First-principles data

With r2SCAN, we obtain for the 14 O atoms (those within 4 Å of the defect) at an O vacancy holding one H (charge -1; as H on metal; the missing O was bonded to 3 Ga and 1 Zn; nearest metals Ga at 1.6 Å, Ga at 1.7 Å, Ga at 2.3 Å, Zn at 2.6 Å and Ga at 3.4 Å) in amorphous oxide of Ga and Zn in the atomic ratio 5:1 (remark: not checked against measurements; a learned potential made the glass; metals trap two of the electrons; without the cell's charged background, about 0.2 eV higher per unit of positive charge) a mean initial-state chemical shift in O 1s binding energy with respect to the same sites in the defect-free host of -0.13 eV.